When RuSi (ruthenium monosilicide) [Pm-3m] (relaxed [111] tensile loading at a fixed hydrostatic pressure of −2 GPa, stress and strain measured from equilibrium at that pressure) is calculated with PBEsol (remark: past the first instability in r2SCAN), the σ_true at 37.5% tensile strain is 20.7 GPa, the σ_true at 40% tensile strain is 20.6 GPa and the σ_true at 42.5% tensile strain is 20.3 GPa.
We ran r2SCAN on LiF (lithium fluoride) [Fm-3m] (tensile loading in the [111] direction, uniaxial stress state) (remark: past the first instability in r2SCAN) and found that its σ_true at 47.5% tensile strain is 38.3 GPa, its σ_true at 50% tensile strain is 38.1 GPa, its σ_true at 52.5% tensile strain is 38.1 GPa, its σ_true at 55% tensile strain is 37.9 GPa and its σ_true at 57.5% tensile strain is 37.3 GPa.
We ran r2SCAN on AlAs [F-43m] (under a constant hydrostatic tension of 2 GPa, in tension along [111], other stresses relaxed, stress and strain counted from the hydrostatic state) and found that its σ_true at 1% tensile strain is 1.32 GPa, its σ_true at 2.5% tensile strain is 3.23 GPa, its σ_true at 5% tensile strain is 6.17 GPa, its σ_true at 7.5% tensile strain is 8.74 GPa, its σ_true at 10% tensile strain is 10.8 GPa and its σ_true at 12.5% tensile strain is 12.2 GPa.
When ZrN (zirconium nitride) [Fm-3m] (strained along the (111) plane normal, no lateral cell relaxation) is calculated with r2SCAN (remark: past the first instability in r2SCAN), the σ_true at 18% tensile strain is 55.7 GPa, the σ_true at 21% tensile strain is 61.7 GPa, the σ_true at 24% tensile strain is 66.9 GPa, the σ_true at 27% tensile strain is 71.6 GPa, the σ_true at 30% tensile strain is 75.6 GPa and the σ_true at 33% tensile strain is 78.9 GPa.
We ran PBEsol on Ru (ruthenium) [Fm-3m] (relaxed [100] tensile loading at a fixed hydrostatic pressure of −2 GPa, stress and strain measured from equilibrium at that pressure) and found that its σ_true at 1% tensile strain is 3.34 GPa, its σ_true at 2.5% tensile strain is 8.28 GPa and its σ_true at 5% tensile strain is 16.8 GPa.